Calculated properties

1. tetragonal Ag8TiZrSc2 (I4/mmm, No. 139): PBEsol mixing energy relative to ScTiAg4 and ScZrAg4 in the P4/mmm structure 0.110 meV/atom, ν (Hill average) 0.374, polycrystalline longitudinal sound velocity 4.332 km/s, polycrystalline shear wave velocity 1.942 km/s, θD from the mean sound velocity 250.3 K